Calculated properties

When orthorhombic intermetallic CsBi (space group No. 19) is calculated with HSE06+D3, the ΔHf is -0.46 eV per atom.
We ran r2SCAN+U on triclinic MnVO2F4 (space group No. 1) and found that its shear modulus is 40 GPa and its E is 84 GPa.
When rhombohedral Gd4PdTe4 (gadolinium palladium telluride) (space group No. 160) is calculated with r²SCAN, the mass per unit volume is 8.05 g/cc, the formation energy ΔEcp relative to the most competing phases is 109 meV atom⁻¹, the cohesive energy is 4.64 eV per atom and the density of states at the Fermi energy is 0.48 per eV per atom.
When monoclinic KNa2FeF6 (potassium sodium iron fluoride) (space group No. 12) is calculated with r2SCAN+U, the ΔHf is -2.79 eV per atom.